YMg2Pd3 in P4/mmm was studied in r2SCAN, where its electrons per atom (filled shells, Y 4d) equals 2.1, its band centre from the Fermi level (filled shells, Y 4d) equals -2.58 eV, its electrons per atom (filled shells, Pd 4d) equals 9.5 and its band centre from the Fermi level (filled shells, Pd 4d) equals -3.27 eV. Within r2SCAN+rVV10, orthorhombic LaTeCl in Pnma, No. 62 is found to have a shear modulus of 31.1 GPa, a Young's modulus of 80.0 GPa, a Poisson ratio of 0.28, a density of 5.92 g/cm³, a hydrostatic bulk modulus of 61.9 GPa and a universal anisotropy index of 0.23. Ce2Pd9Sb3 in Cmcm was studied in r2SCAN, where its states at Fermi level with spin-orbit coupling equals 0.54 per eV per atom. triclinic Rh₃Ra₂O₈ in P1̄, No. 2 was studied in r2SCAN, where its distance to the next valence band of its spin equals 0.00 eV. Within r2SCAN+rVV10, monoclinic La₆Sb₃P₂Te in C2/m, No. 12 is found to have a theoretical band gap with spin-orbit coupling of 0.00 eV. Within r2SCAN, trigonal RuPdSrO₆ in P312, No. 149 is found to have a permittivity at 633 nm (ε1) of 4.5 and a permittivity at 633 nm (ε2) of 6.8. Within HSE06, Li2Cu2UTe4 in C2/m is found to have a theoretical least direct gap of 0.86 eV. Within r2SCAN+rVV10, triclinic C₇H₄AsF₇N₄S₃ in P1̄, No. 2 is found to have an energy above hull of 282 meV/atom, a cohesive energy of 4.49 eV/atom and a density of 2.30 g/cm³. Within r2SCAN+rVV10, monoclinic RbGeBrF₂ in P2₁/m, No. 11 is found to have a hole mass (along a) of 0.75 m_e, a hole mass (along b) of 5.7 m_e and a hole mass (normal to the ab plane) of 49 m_e. tetragonal ZnLa₂CaN in P4/mmm, No. 123 was studied in r2SCAN+rVV10, where its plasma frequency equals 3.62 eV, its rms Fermi velocity equals 3.96 ×10⁵ m/s, its resistivity times mean free path equals 15.5 ×10⁻¹⁶ Ω m², its lowest plasma frequency equals 3.49 eV, its highest plasma frequency equals 3.86 eV and its resistivity times mean free path along best axis equals 14.9 ×10⁻¹⁶ Ω m². Within r2SCAN, hexagonal Ca₃RhC₃N₃ in P6₃/m, No. 176 is found to have a mean Bader charge (Ca) of 1.53 e, a mean Bader charge (Rh) of -0.33 e, a mean Bader charge (C) of 0.23 e and a mean Bader charge (N) of -1.66 e. Within r2SCAN, tetragonal In₃CuMg₁₂ in P4/mmm, No. 123 is found to have a states at the Fermi level per eV per atom of its element (Cu 3d) of 0.059, a states at the Fermi level per eV per atom of its element (In 5s) of 0.053 and a states at the Fermi level per eV per atom of its element (In 5p) of 0.64. triclinic Mn₅Li₂O₁₀ in P1̄, No. 2 was studied in r2SCAN+U, where its electron mass (along [110]) equals 1.4 m_e and its electron mass (at 3° from [1−10]) equals 4.8 m_e. Within r2SCAN+rVV10 shifted to the HSE06 gap, anti-CdCl2-type caesium oxide is found to have a refractive index at long wavelengths of 2.01, an electronic permittivity of 4.05, a refractive index at 589 nm of 2.15, a birefringence at long wavelengths of 0.006, a birefringence at 589 nm of 0.014 and an onset of direct absorption at 1 per μm of 2.94 eV. Within r2SCAN+U shifted to the HSE06 gap, monoclinic UGa₂SrBr₈ in P2/m, No. 10 is found to have a theoretical onset above band gap of 0.12 eV, an onset of direct absorption at 10 per μm of 4.44 eV, a direct absorption at 589 nm of 0.00 per μm and an efficiency of an ideal solar cell 0.5 μm thick by direct absorption of 16.7 %. SrAg3Al in Cmcm was studied in r2SCAN, where its absorption of a small sphere in water (400 to 700 nm) equals 27 μm²/μm³ and its absorption of a small sphere in water (700 to 1350 nm) equals 3.8 μm²/μm³.